{"compound": "Mn2Zn2GeO8", "space_group": "C2/m, #12", "system": "temperature: 300", "method": "r²SCAN", "remark": "without scattering by spins", "r2SCAN-BTE phonon thermal conductivity at 300 K, maximised over all directions [W/mK]": 15.87, "isotropic average of the lattice thermal conductivity tensor at 300 K without isotopic disorder (phonon Boltzmann equation, r2SCAN meta-GGA) [W/mK]": 12.84, "lattice thermal conductivity along the a axis at 300 K from the Boltzmann transport equation with r2SCAN [W/mK]": 10.15, "lattice contribution to the thermal conductivity along b at 300 K (Boltzmann transport, r2SCAN meta-GGA) [W/mK]": 12.11, "lattice thermal conductivity along [001] at 300 K obtained by solving the BTE with r2SCAN force constants [W/mK]": 15.84}
{"compound": "Cu3LaO4", "space_group": "Pm-3n, #223", "method": "r²SCAN", "CIELAB chroma": 6, "perceptual lightness L*": 50, "a* value": -3, "CIELAB b*": -5, "minimum ħω_p over polarizations [eV]": 1.25, "second-largest principal plasma energy ħω_p as a fraction of the largest": 0.82}